compound, space group, case, theory, remark, result
Fe3Al, "I4/mmm, No. 139", "(100)-oriented surface, 10.0 Å slab", HISS, "doubtful: the run may have ended in a false, metastable or unconverged electronic or spin state", magnetic moment 2.05 μB per atom
Zr2IrPtSi2, Pmn21, "(100) surface, 5.8 Å film", DFT (PBEsol), -, calculated band gap 0.00 eV
In2CoNiSb2, R3m, -, DFT (PBEsol), -, density of states within about 0.2 eV of the Fermi level 0.359 states/eV per atom; shear modulus (Hill average) 43.24 GPa; Young's modulus (Hill average) 113.6 GPa; elastic constant C11 156.8 GPa; elastic constant C12 72.03 GPa; elastic constant C13 76.17 GPa
Au3ZnSn3, "R-3, No. 148", "(11-20)-oriented surface, 7.9 Å slab", sX-LDA, -, calculated band gap 0.00 eV